amorphous InGaZnO4, O atom (bonded to 1 Ga and 2 Zn at 1.83 to 1.92 Å), defect-free, melt-quenched sample 3 by HSE06 on r2SCAN geometries (remark: such values missed their lab check; a learned potential made the glass) -> C_Q(¹⁷O) 5.98 MHz
amorphous In-Ga-Zn-O (In:Ga:Zn = 1:3:6), O atom (bonded to 1 Ga and 3 Zn at 1.89 to 2.17 Å), defect-free, melt-quenched sample 3 by HSE06 on r2SCAN geometries (remark: such values missed their lab check; a learned potential made the glass; the sign means little, as η is near 1) -> C_Q(¹⁷O) -3.08 MHz
amorphous In-Ga-Zn-O (In:Ga:Zn = 1:4:1), O atom (neighbours Ga at 1.89 Å (which has 4 O), Ga at 1.91 Å (5 O), Ga at 2.03 Å (4 O); 2.38 Å from the defect) at interstitial H (charge -1; as H on metal; nearest metals Zn at 1.6 Å, Ga at 1.8 Å, Ga at 2.7 Å, Ga at 3.4 Å and Ga at 3.4 Å) by HSE06 on r2SCAN geometries (remark: such values missed their lab check; a learned potential made the glass; usually not the lowest form at this charge) -> C_Q(¹⁷O) 5.94 MHz, EFG tensor asymmetry 0.47
amorphous In-Ga-Zn-O (In:Ga:Zn = 1:3:2), O atom (bonded to 2 Ga and 1 Zn; 3.65 Å from the defect) (the higher in coupling of 2 such) at interstitial H (charge -1; as H on metal; nearest metals Ga at 1.6 Å, Ga at 2.4 Å, Zn at 2.4 Å, Ga at 2.8 Å and Zn at 2.9 Å) by DFT-r2SCAN (remark: such values missed their lab check; a learned potential made the glass; usually not the lowest form at this charge; includes a lasting rearrangement of the glass) -> C_Q(¹⁷O) 5.62 MHz, EFG tensor asymmetry 0.22
amorphous In-Ga-Zn-O (In:Ga:Zn = 5:1:3), O atom (bonded to 2 In and 1 Ga; 3.18 Å from the defect) at an O vacancy (charge +2; the missing O was bonded to 1 In, 1 Ga and 2 Zn; nearest metals Zn at 2.0 Å, Zn at 2.3 Å, In at 2.6 Å, Ga at 2.9 Å and Ga at 3.2 Å) by LAK on r2SCAN geometries (remark: such values missed their lab check; a learned potential made the glass; includes a lasting rearrangement of the glass) -> C_Q(¹⁷O) 3.52 MHz
amorphous Ga2O3, O atom (bonded to 3 Ga; 3.35 Å from the defect) at an O vacancy (charge 0; the missing O was bonded to 3 Ga; nearest metals Ga at 1.7 Å, Ga at 1.9 Å, Ga at 3.1 Å, Ga at 3.2 Å and Ga at 3.7 Å) by DFT-r2SCAN (remark: such values missed their lab check; a learned potential made the glass; includes a lasting rearrangement of the glass) -> C_Q(¹⁷O) 6.57 MHz, EFG tensor asymmetry 0.11
amorphous In-Ga-Zn-O (In:Ga:Zn = 1:1:2), O atom (bonded to 2 In, 1 Ga and 1 Zn; 3.25 Å from the defect) at an O vacancy (charge 0; the missing O was bonded to 1 In, 1 Ga and 2 Zn; nearest metals Zn at 1.6 Å, In at 1.9 Å, Zn at 2.3 Å, Ga at 2.5 Å and Zn at 3.2 Å) by DFT-r2SCAN (remark: such values missed their lab check; a learned potential made the glass; it may ionize in a larger cell; includes a lasting rearrangement of the glass; the sign means little, as η is near 1) -> C_Q(¹⁷O) 2.74 MHz, EFG tensor asymmetry 0.98
amorphous In-Ga-Zn-O (In:Ga:Zn = 1:2:1), O atom (bonded to 3 Ga at 1.82 to 2.06 Å), defect-free, melt-quenched sample 3 by r2SCAN with semicore states (remark: such values missed their lab check; a learned potential made the glass) -> C_Q(¹⁷O) 5.37 MHz
amorphous In-Ga-Zn-O (In:Ga:Zn = 3:1:2), O atom (bonded to 2 In and 1 Ga; 3.60 Å from the defect) at interstitial H (charge +1; as a hydroxyl; nearest metals Ga at 2.4 Å, In at 2.6 Å, In at 2.6 Å, Zn at 2.7 Å and In at 2.8 Å) by DFT-r2SCAN (remark: such values missed their lab check; a learned potential made the glass) -> C_Q(¹⁷O) 5.60 MHz, EFG tensor asymmetry 0.25
amorphous In-Ga-Zn-O (In:Ga:Zn = 2:1:2), O atom (bonded to 3 In; 3.28 Å from the defect) at an O vacancy (charge +2; the missing O was bonded to 3 In and 1 Zn; nearest metals In at 2.1 Å, Zn at 2.1 Å, In at 2.3 Å, In at 2.7 Å and In at 3.3 Å) by LAK on r2SCAN geometries (remark: such values missed their lab check; a learned potential made the glass) -> C_Q(¹⁷O) 5.63 MHz
amorphous In-Ga-Zn-O (In:Ga:Zn = 4:2:3), O atom (bonded to 1 In, 1 Ga and 2 Zn; 3.56 Å from the defect) at interstitial H (charge -1; as a hydroxyl; nearest metals Ga at 2.4 Å, Zn at 2.6 Å, Zn at 2.8 Å, In at 2.9 Å and Ga at 3.0 Å) by LAK on r2SCAN geometries (remark: such values missed their lab check; a learned potential made the glass; metals trap two of the electrons, and in HSE06 such forms are almost never as stable as charge +1) -> C_Q(¹⁷O) 3.17 MHz
amorphous indium-gallium oxide (1:2 In:Ga), O atom (bonded to 3 Ga; 3.90 Å from the defect) at interstitial H (charge +1; as a hydroxyl; nearest metals Ga at 2.5 Å, Ga at 2.5 Å, Ga at 2.7 Å, Ga at 3.3 Å and Ga at 3.5 Å) by LAK on r2SCAN geometries (remark: such values missed their lab check; a learned potential made the glass) -> C_Q(¹⁷O) 4.49 MHz
amorphous Ga-Zn oxide (Ga:Zn = 1:5), O atom (bonded to 2 Ga and 1 Zn; 3.05 Å from the defect) at interstitial H (charge -1; as H on metal; nearest metals Zn at 1.6 Å, Zn at 1.8 Å, Zn at 2.6 Å, Ga at 2.9 Å and Zn at 3.2 Å) by LAK on r2SCAN geometries (remark: such values missed their lab check; a learned potential made the glass; usually not the lowest form at this charge) -> C_Q(¹⁷O) 5.13 MHz
amorphous In-Ga-Zn-O (In:Ga:Zn = 2:1:3), O atom (bonded to 2 In and 1 Zn; to 3 In and 1 Zn without the defect; 2.95 Å from the defect) at an O vacancy (charge +2; the missing O was bonded to 1 In and 2 Zn; nearest metals Zn at 2.2 Å, Zn at 2.3 Å, In at 2.4 Å, Zn at 3.1 Å and In at 3.1 Å) by HSE06 on r2SCAN geometries (remark: such values missed their lab check; a learned potential made the glass) -> C_Q(¹⁷O) 5.83 MHz
amorphous In-Ga-Zn-O (In:Ga:Zn = 4:1:1), O atom (bonded to 4 In at 2.17 to 2.33 Å), defect-free, melt-quenched sample 1 by DFT-r2SCAN (remark: such values missed their lab check; a learned potential made the glass) -> C_Q(¹⁷O) 2.42 MHz, EFG tensor asymmetry 0.41
amorphous In-Ga-Zn oxide (In:Ga:Zn = 3:1:1), O atom (bonded to 2 In, 1 Ga and 1 Zn; 2.85 Å from the defect) (the lower in coupling of 2 such) at an O vacancy holding one H (charge -1; as H on metal; the missing O was bonded to 3 In; nearest metals In at 1.8 Å, In at 1.9 Å, In at 2.1 Å, Ga at 3.5 Å and In at 3.7 Å) by HSE06 on r2SCAN geometries (remark: such values missed their lab check; a learned potential made the glass; it may ionize in a larger cell; metals trap two of the electrons, and in HSE06 such forms are almost never as stable as charge +1) -> C_Q(¹⁷O) -2.32 MHz
amorphous In-Ga-Zn-O (In:Ga:Zn = 1:1:4), O atom (bonded to 4 Zn; 3.17 Å from the defect) at an O vacancy holding two H (charge +2; as one H on metal and a hydroxyl; the missing O was bonded to 1 Ga and 2 Zn; nearest metals Ga at 1.8 Å, Zn at 1.9 Å, Zn at 2.9 Å, Ga at 3.3 Å and Zn at 3.4 Å) by HSE06 on r2SCAN geometries (remark: such values missed their lab check; a learned potential made the glass) -> C_Q(¹⁷O) -2.11 MHz
amorphous indium-gallium oxide (1:1 In:Ga), O atom (bonded to 3 In; 3.14 Å from the defect) at an O vacancy (charge 0; the missing O was bonded to 3 Ga; nearest metals Ga at 1.5 Å, Ga at 1.7 Å, Ga at 2.5 Å, In at 3.0 Å and Ga at 3.3 Å) by DFT-r2SCAN (remark: such values missed their lab check; a learned potential made the glass) -> C_Q(¹⁷O) 4.12 MHz, EFG tensor asymmetry 0.35